Computed values

[HSE06 ΔSCF on r2SCAN+rVV10 geometries] SiO2 (amorphous, 4.1 surface OH per nm²), C atom (in a molecule with no bond to the surface; bonded to 2 H and 2 C; one of 2 alike) of intact adsorbed BuNH2, surface coverage 0.69 nm⁻² (remark: not checked against measurements; one small patch, and a learned potential made the glass; the surface is metastable, as it has a lower form): core-level C 1s binding-energy shift (relative to C bonded to 2 H and 2 C in gaseous BuNH2, 1.52 and 1.52 Å from its heavy neighbours) = -0.71 eV